formula  space group  case  method  remark  result
monoclinic zirconia  #14  pair made of C incorporated on the O sublattice and Mg incorporated on the Zr sublattice (CO–MgZr), charge +2, on the O site with 3 Zr at 2.05 to 2.16 Å  DFT-r2SCAN  such values missed their lab check  initial-state ΔEB(O 1s) w.r.t. perfect crystal (one atom at r = 3.2 Å from defect center, higher-valued of 2 site types at this r) 0.56 eV; O 1s EB(defective) − EB(pristine) in the initial-state picture for an atom 3.3 Å from the defect centre 0.03 eV; initial-state chemical shift of the oxygen 1s binding energy, referenced to the perfect host, for the atom with the 3rd highest value among 3 distinct kinds located 3.5 Å from the centre of the defect 0.29 eV; initial-state O 1s core-level shift (ΔBE) from pristine bulk for one atom in the shell 3.5 Å from the defect center, ranked 2nd of the shell's 3 site classes by decreasing value 0.37 eV; oxygen 1s initial-state core-level shift (CLS) in binding energy with respect to the pristine crystal, for the one atom with the highest value among 3 inequivalent types 3.5 Å from the center of the defect 0.46 eV; O 1s EB(defective) − EB(pristine) in the initial-state picture for an atom 4.0 Å from the defect centre 0.61 eV
zinc oxide (ZnO)  -  Sc incorporated on the Zn sublattice (ScZn), charge +1  DFT-r2SCAN  such values missed their lab check  O 1s ΔBE (initial state, defective minus perfect crystal, 4-atom average at 2.0 Å from the defect center) 0.65 eV; O 1s EB(defective) − EB(pristine) in the initial-state picture for an atom 3.1 Å from the defect centre 0.53 eV
sapphire (alumina)  -  pair made of C incorporated on the Al sublattice and F incorporated on the O sublattice (CAl–FO), charge 0  DFT-r2SCAN  such values missed their lab check  mean O 1s BE shift vs. defect-free bulk in the initial-state approximation (2 atoms 3.7 Å from the defect centre, lower-valued of 2 groups at this distance) -0.08 eV; initial-state ΔEB(O 1s) w.r.t. perfect crystal (one atom at r = 3.7 Å from defect center, higher-valued of 2 site types at this r) 0.39 eV; O 1s EB(defective) − EB(pristine) in the initial-state picture for an atom 3.8 Å from the defect centre -0.05 eV; O 1s EB(defective) − EB(pristine) in the initial-state picture for an atom 4.4 Å from the defect centre 0.06 eV
ordered Hf0.5Zr0.5O2  #7  pair made of Ga incorporated on the Hf sublattice and Si incorporated on the Hf sublattice (GaHf–SiHf), polar orthorhombic phase, Hf and Zr in alternate (001) planes, charge -1  DFT-r2SCAN  such values missed their lab check  O 1s EB(defective) − EB(pristine) in the initial-state picture for an atom 4.7 Å from the defect centre -0.69 eV
monoclinic hafnium oxide  #14  Cu interstitial (Cu_i), charge +1  DFT-r2SCAN  such values missed their lab check  O 1s EB(defective) − EB(pristine) in the initial-state picture for an atom 1.9 Å from the defect centre 0.93 eV; O 1s ΔBE (initial state, defective minus perfect crystal, 2-atom average at 2.0 Å from the defect center) 0.78 eV; O 1s EB(defective) − EB(pristine) in the initial-state picture for an atom 2.4 Å from the defect centre 0.32 eV; O 1s EB(defective) − EB(pristine) in the initial-state picture for an atom 2.5 Å from the defect centre 0.33 eV; O 1s EB(defective) − EB(pristine) in the initial-state picture for an atom 2.6 Å from the defect centre 0.29 eV; O 1s EB(defective) − EB(pristine) in the initial-state picture for an atom 2.8 Å from the defect centre 0.15 eV
cubic indium oxide  -  O self-interstitial (O_i), charge +2  DFT-r2SCAN  such values missed their lab check  O 1s EB(defective) − EB(pristine) in the initial-state picture for an atom 0.0 Å from the defect centre 5.57 eV; O 1s EB(defective) − EB(pristine) in the initial-state picture for an atom 1.4 Å from the defect centre 3.37 eV; O 1s EB(defective) − EB(pristine) in the initial-state picture for an atom 1.5 Å from the defect centre 3.55 eV; O 1s EB(defective) − EB(pristine) in the initial-state picture for an atom 2.5 Å from the defect centre 0.58 eV; O 1s EB(defective) − EB(pristine) in the initial-state picture for an atom 2.7 Å from the defect centre 0.93 eV; O 1s EB(defective) − EB(pristine) in the initial-state picture for an atom 2.8 Å from the defect centre 0.66 eV
IGZO (InGaZnO4)  #10  pair made of Al incorporated on the Ga sublattice and a vacancy on the O sublattice (AlGa–VO), Ga and Zn ordered in rows, charge 0, on the O site with 2 Ga at 1.88 to 2.15 Å and 2 Zn at 1.97 Å  DFT-r2SCAN  such values missed their lab check  O 1s ΔBE (initial state, defective minus perfect crystal, 2-atom average at 4.1 Å from the defect center) -0.04 eV
Si2N2O  Cmc21  C on N's site, charge +1  DFT-r2SCAN  such values missed their lab check  initial-state ΔEB(O 1s) w.r.t. perfect crystal (one atom at r = 2.8 Å from defect center, higher-valued of 2 site types at this r) 0.96 eV; initial-state N 1s BE shift vs. pristine bulk (one atom at 2.9 Å from the defect center, lower-valued of 2 distinct environments there) 0.76 eV; initial-state ΔEB(N 1s) w.r.t. perfect crystal (one atom at r = 2.9 Å from defect center, higher-valued of 2 site types at this r) 0.84 eV